First-principles data

According to PBEsol ΔSCF on r²SCAN+rVV10 geometries, a surface Ti atom (bonded to 5 N, and to W of the adsorbate; level with the adsorbate-free surface's top heavy atom) beside the adsorbed product of the step W(CO)6 → W(CO)5* + CO* on bare TiN(100) (coverage 0.86 per nm²) (remark: its lab check passed, but had no case like this; the program warned about the relaxation's electronic state; its calibration, in a metal, may not carry over; the product may have lower forms) has a binding energy of the Ti 2p3/2 photoemission line (zero at the Fermi level, calibrated using one measured line) of 454.96 eV.

According to r²SCAN ΔSCF on r²SCAN+rVV10 geometries, a surface Ti atom (bonded to 5 O, and to N of the adsorbate; 1.2 Å below the adsorbate-free surface's top heavy atom; one of 2 alike) beside reacted Hf(NMe2)4 (split into C6H18HfN3 (on O and Ti) and C2H6N (on Ti)) on bare rutile TiO2(110) (coverage 0.87 per nm²) (remark: its lab check passed, but had no case like this; its calibration, in a metal, may not carry over; other products may be lower; less sure, as electrons probably drifted into a level that the hole pulls down; less sure for a transition metal in a compound) has a BE(Ti 2p3/2) relative to E_vac of the surface prior to adsorption (single-line experimental calibration) of 463.77 eV.

At the r²SCAN ΔSCF level, a Ti atom (bonded to 1 C at 1.95 Å and 5 N at 2.08 to 2.21 Å; bonded to the added C; in the electrode's outer plane) at interstitial C (2.1 Å into the monoclinic HfO2(010) from the electrode's outer plane) in a stack of metal-insulator-metal stack of monoclinic (010) HfO2 with (001) TiN electrodes (remark: atoms' shifts narrowly missed their lab check; one small model of the interface; the stack has a lower, rebuilt form; includes a wider rearrangement of the stack; atoms move off their sites) shows a Ti 2p3/2 CEBE (zero at EF, scale calibrated to one measured line) of 455.37 eV and an EB(Ti 2p) − mean EB(Ti 2p, defect-free electrode interior) of 0.27 eV.